First-principles data

Q: What does r2SCAN+rVV10 give for MoOF4 adsorbed on a full inhibitor layer of aniline (bound by aniline → C6H6N* + ½ H2; 2.0 per nm²), less one molecule per cell, on W (110), bare (slab cell with a surface area of 1.48 nm²)?
A: The shortest Mo–W distance between the molecule and the surface (Mo in the molecule, W in the surface) is 2.53 Å, the shortest O–W distance between the molecule and the surface (O in the molecule, W in the surface) is 2.02 Å, the height of the precursor Mo atom above the topmost heavy atom of the undisturbed layer is -0.3 Å and the q_Bader of the adsorbed molecule is -2.29 e.